First-principles data

## Si(100)-(2×1):H with one H per dimer Si atom, one impact of a neutral 25 eV Ar atom, incident along the normal, on a line that passes 0.35 Å from H 1.4 Å above the top and 0.28 Å from Si at the top, slab at 0 K
r2SCAN+rVV10 on r2SCAN geometries results
remark: not checked against measurements; a longer run might end differently; one trajectory, not a mean
E_final − E_initial (relaxed slab + outgoing species at rest vs. untouched slab + free projectile): 2.65 eV